Formula; System; Theory; Remark; Result
an isolated pair of neutral H and I atoms; lowest electronic state found, relative to the separate atoms; scalar-relativistic LDA; not checked against measurements; "interaction energy (0.6 Å apart) 74.31 eV; interaction energy (0.7 Å apart) 44.68 eV; interaction energy (0.8 Å apart) 26.31 eV; interaction energy (0.9 Å apart) 14.58 eV; interaction energy (1 Å apart) 7.089 eV; interaction energy (1.1 Å apart) 2.353 eV"
isolated neutral P–Rb atom pair; lowest electronic state found, relative to the separated-atom limit; scalar-relativistic CCSD(T); not checked against measurements; "interaction energy (1.8 Å apart) 5.267 eV; interaction energy (2 Å apart) 2.629 eV; interaction energy (2.2 Å apart) 1.326 eV; interaction energy (2.4 Å apart) 0.226 eV; interaction energy (2.6 Å apart) -0.436 eV"
isolated neutral He–Ir atom pair; lowest electronic state found, relative to the separated-atom limit; scalar-relativistic CCSD(T); not checked against measurements; "interaction energy (0.1 Å apart) 9429.7 eV; interaction energy (0.125 Å apart) 6432.2 eV; interaction energy (0.15 Å apart) 4582.4 eV; interaction energy (0.2 Å apart) 2532.7 eV; interaction energy (0.25 Å apart) 1541.2 eV; interaction energy (0.3 Å apart) 1010.1 eV"
isolated neutral Xe–Os atom pair; lowest electronic state found, relative to the separated-atom limit; scalar-relativistic PBE0; "not checked against measurements; lacks spin-orbit coupling, which matters here"; interaction energy (3.25 Å apart) 0.084 eV
isolated neutral S–Hg atom pair; lowest electronic state found, relative to the separated-atom limit; scalar-relativistic Hartree-Fock; not checked against measurements; "interaction energy (0.3 Å apart) 7527.8 eV; interaction energy (0.35 Å apart) 5074.8 eV; interaction energy (0.4 Å apart) 3532.2 eV; interaction energy (0.45 Å apart) 2509.4 eV; interaction energy (0.5 Å apart) 1823.0 eV; interaction energy (0.6 Å apart) 1029.0 eV"
isolated neutral Na–Br atom pair; lowest electronic state found, relative to the separated-atom limit; scalar-relativistic ωB97M-V; not checked against measurements; "interaction energy (0.5 Å apart) 794.5 eV; interaction energy (0.6 Å apart) 466.2 eV; interaction energy (0.7 Å apart) 273.6 eV; interaction energy (0.8 Å apart) 163.1 eV; interaction energy (0.9 Å apart) 101.0 eV; interaction energy (1 Å apart) 65.24 eV"
isolated neutral Ti–I atom pair; lowest electronic state found, relative to the separated-atom limit; scalar-relativistic CCSD(T); not checked against measurements; "interaction energy (1.5 Å apart) 25.26 eV; interaction energy (1.6 Å apart) 16.20 eV; interaction energy (2.2 Å apart) -1.619 eV; interaction energy (2.4 Å apart) -2.642 eV"
isolated neutral N–Sn atom pair; lowest electronic state found, relative to the separated-atom limit; scalar-relativistic MP2; not checked against measurements; "interaction energy (0.45 Å apart) 992.3 eV; interaction energy (0.5 Å apart) 735.0 eV; interaction energy (0.6 Å apart) 411.0 eV; interaction energy (0.7 Å apart) 240.0 eV; interaction energy (0.8 Å apart) 146.0 eV; interaction energy (0.9 Å apart) 91.46 eV"
pair of neutral Pd atoms in vacuum; lowest electronic state found, relative to the separated-atom limit; scalar-relativistic r2SCAN; not checked against measurements; "interaction energy (1.4 Å apart) 34.70 eV; interaction energy (1.5 Å apart) 21.24 eV; interaction energy (1.6 Å apart) 12.65 eV; interaction energy (1.8 Å apart) 3.687 eV; interaction energy (2 Å apart) 0.184 eV; interaction energy (2.2 Å apart) -1.096 eV"
pair of neutral Sr atoms in vacuum; lowest electronic state found, relative to the separated-atom limit; scalar-relativistic CCSD(T); not checked against measurements; "interaction energy (2.8 Å apart) 2.393 eV; interaction energy (3 Å apart) 1.804 eV; interaction energy (3.25 Å apart) 1.087 eV; interaction energy (3.5 Å apart) 0.561 eV; interaction energy (3.75 Å apart) 0.241 eV; interaction energy (4 Å apart) 0.059 eV"
isolated neutral Na–Se atom pair; lowest electronic state found, relative to the separated-atom limit; scalar-relativistic LDA; not checked against measurements; "interaction energy (1.8 Å apart) 0.764 eV; interaction energy (2 Å apart) -1.148 eV; interaction energy (2.2 Å apart) -2.264 eV"
isolated neutral Ga–As atom pair; lowest electronic state found, relative to the separated-atom limit; scalar-relativistic r2SCAN; not checked against measurements; "interaction energy (1.2 Å apart) 39.59 eV; interaction energy (1.3 Å apart) 24.76 eV; interaction energy (1.4 Å apart) 15.19 eV; interaction energy (1.5 Å apart) 8.938 eV; interaction energy (1.6 Å apart) 4.860 eV; interaction energy (1.8 Å apart) 0.617 eV"
isolated neutral Mg–Fe atom pair; lowest electronic state found, relative to the separated-atom limit; scalar-relativistic CCSD(T); not checked against measurements; "interaction energy (0.45 Å apart) 855.7 eV; interaction energy (0.5 Å apart) 627.0 eV; interaction energy (0.6 Å apart) 362.3 eV; interaction energy (0.7 Å apart) 225.7 eV; interaction energy (0.8 Å apart) 144.3 eV; interaction energy (0.9 Å apart) 90.99 eV"
an isolated pair of neutral Ca and Kr atoms; lowest electronic state found, relative to the separate atoms; scalar-relativistic ωB97M-V; not checked against measurements; "interaction energy (3.25 Å apart) 0.197 eV; interaction energy (3.5 Å apart) 0.106 eV; interaction energy (3.75 Å apart) 0.048 eV; interaction energy (4 Å apart) 0.014 eV"
isolated neutral Br–Te atom pair; lowest electronic state found, relative to the separated-atom limit; scalar-relativistic ωB97M-V; not checked against measurements; "interaction energy (0.3 Å apart) 10715.8 eV; interaction energy (0.35 Å apart) 7306.5 eV; interaction energy (0.4 Å apart) 5112.5 eV; interaction energy (0.45 Å apart) 3606.5 eV; interaction energy (0.5 Å apart) 2629.4 eV; interaction energy (0.6 Å apart) 1507.3 eV"
isolated neutral Al–Zn atom pair; lowest electronic state found, relative to the separated-atom limit; scalar-relativistic MP2; not checked against measurements; "interaction energy (1.1 Å apart) 38.88 eV; interaction energy (1.2 Å apart) 26.19 eV; interaction energy (1.3 Å apart) 18.06 eV; interaction energy (1.4 Å apart) 12.61 eV; interaction energy (1.5 Å apart) 8.867 eV; interaction energy (1.6 Å apart) 6.165 eV"
isolated neutral Lu–Ir atom pair; lowest electronic state found, relative to the separated-atom limit; scalar-relativistic ωB97M-V; not checked against measurements; interaction energy (1 Å apart) 266.6 eV
isolated neutral Xe–Lu atom pair; lowest electronic state found, relative to the separated-atom limit; scalar-relativistic ωB97M-V; not checked against measurements; "interaction energy (1.5 Å apart) 47.55 eV; interaction energy (1.6 Å apart) 33.69 eV; interaction energy (1.8 Å apart) 17.29 eV; interaction energy (2 Å apart) 9.015 eV; interaction energy (2.2 Å apart) 4.700 eV; interaction energy (2.4 Å apart) 2.462 eV"
isolated neutral As–Sb atom pair; lowest electronic state found, relative to the separated-atom limit; scalar-relativistic PBE0; not checked against measurements; "interaction energy (1.3 Å apart) 50.40 eV; interaction energy (1.4 Å apart) 32.38 eV; interaction energy (1.5 Å apart) 20.16 eV; interaction energy (1.6 Å apart) 11.78 eV; interaction energy (1.8 Å apart) 2.249 eV; interaction energy (2 Å apart) -1.770 eV"
an isolated pair of neutral Rb and Au atoms; lowest electronic state found, relative to the separate atoms; scalar-relativistic CCSD(T); not checked against measurements; "interaction energy (0.5 Å apart) 3430.6 eV; interaction energy (0.6 Å apart) 1839.5 eV; interaction energy (0.7 Å apart) 1070.6 eV; interaction energy (0.8 Å apart) 648.6 eV; interaction energy (0.9 Å apart) 397.7 eV; interaction energy (1 Å apart) 246.9 eV"
isolated neutral C–Si atom pair; lowest electronic state found, relative to the separated-atom limit; scalar-relativistic PBE0; not checked against measurements; "interaction energy (0.07 Å apart) 10889.5 eV; interaction energy (0.1 Å apart) 6465.4 eV; interaction energy (0.125 Å apart) 4543.1 eV; interaction energy (0.15 Å apart) 3358.2 eV; interaction energy (0.2 Å apart) 2039.2 eV; interaction energy (0.25 Å apart) 1344.3 eV"
isolated neutral N–Lu atom pair; lowest electronic state found, relative to the separated-atom limit; scalar-relativistic r2SCAN; not checked against measurements; "interaction energy (0.2 Å apart) 7934.9 eV; interaction energy (0.25 Å apart) 4820.5 eV; interaction energy (0.3 Å apart) 3132.0 eV; interaction energy (0.35 Å apart) 2103.9 eV; interaction energy (0.4 Å apart) 1447.4 eV; interaction energy (0.45 Å apart) 1022.3 eV"
an isolated pair of neutral Ca and Cd atoms; lowest electronic state found, relative to the separate atoms; scalar-relativistic ωB97M-V; not checked against measurements; interaction energy (3.25 Å apart) 0.069 eV
isolated neutral Kr–Nb atom pair; lowest electronic state found, relative to the separated-atom limit; scalar-relativistic CCSD(T); not checked against measurements; "interaction energy (0.9 Å apart) 297.5 eV; interaction energy (1 Å apart) 196.7 eV; interaction energy (1.1 Å apart) 131.3 eV; interaction energy (1.2 Å apart) 88.73 eV; interaction energy (1.3 Å apart) 60.00 eV; interaction energy (1.4 Å apart) 40.90 eV"